Within DD-PBE0 on HSE06 geometries, substitutional In (In_C) in diamond (C) (charge q = +1, electron spin 1, symmetry ≈ C_3v) is found to have a total spin population on the C atoms of 1.85 electrons and a total spin population on the In atoms of 0.15 electrons.